First-principles data

compound	space group	case	functional	VBM depth below vacuum [eV]	experiment
rutile-type SiO2	-	(100) surface, slab thickness = 14.7 Å	revPBE	8.2	SiO2 (amorphous): ionisation energy 9.4 eV
ZrSiO4	I-4m2, No. 119	(100) surface, slab thickness = 5.6 Å	HSE06@PBE	7.1	-